Calculated properties

With PET-OMAD-S (machine-learned potential), we obtain for YGaInN3 [Cm] a K0 of 138 GPa.
With DFT (PBEsol), we obtain for a free-standing 2D crystal of PbBi2Te4 a mean nearest-neighbour distance of 3.107 Å, a z_max − z_min of the atomic positions of 11.26 Å, a lattice parameter along the a axis of 4.392 Å and a mean distance between the lead site and the 6 closest atoms of 3.193 Å.